When CaYAgSe3 (space group Cmcm) is calculated with HISS+SOC, the calculated band-gap energy is 2.39 eV.

As measured, Mg3V2O8 (Cmce) has an optical gap of 3.85 eV (fundamental absorption boundary, optical absorption). We ran DFT (r2SCAN) on Mg3V2O8 (magnesium orthovanadate) (space group R-3m, rhombohedral) and found that its calculated band-gap energy is 3.72 eV.